r²SCAN+rVV10 gives AuTaSbS5 [C2/m] an energy of formation of -0.48 eV/atom.